orthorhombic In1 N4 Sc2 Y1 in Pmm2, no. 25, (001) plane strained biaxially by +1% / PBEsol / largest Y–ligand distance in the first coordination shell: 2.387 Å / lattice strain Δd/d_0 of the (001) planes: -0.542 %
monoclinic La2 Lu1 O6 Y1 in Pm, no. 6, -1.2% [010] uniaxial strain / PBE / largest Y–ligand distance in the first coordination shell: 2.701 Å / average Poisson strain: 0.459 %
orthorhombic Ga2 In1 N4 Y1 in Pmmm, no. 47, at 5 GPa / PBEsol / largest Y–ligand distance in the first coordination shell: 2.276 Å / volumetric change: -2.579 %
monoclinic N3 Sc2 Y1 in C2/m, no. 12, (001) plane strained biaxially by +1% / PBE / largest Y–ligand distance in the first coordination shell: 2.394 Å / lattice strain Δd/d_0 of the (001) planes: -0.444 %
FeB-type YNi in Pnma, at 5 GPa / PBEsol / largest Y–ligand distance in the first coordination shell: 2.822 Å / volumetric change: -5.353 %
monoclinic O1 S3 Tl2 Y2 in Pm, no. 6, (001) plane strained biaxially by -2% / PBEsol / largest Y–ligand distance in the first coordination shell: 2.210 Å / lattice strain Δd/d_0 of the (001) planes: 1.577 %
monoclinic O7 Sc1 Si2 Y1 in C2, no. 5, (010) plane strained biaxially by +2% / PBEsol / largest Y–ligand distance in the first coordination shell: 2.428 Å / lattice strain Δd/d_0 of the (010) planes: -2.032 %
Y3BiO4Se2 in Amm2 / r2SCAN / largest Y–ligand distance in the first coordination shell: 2.252 Å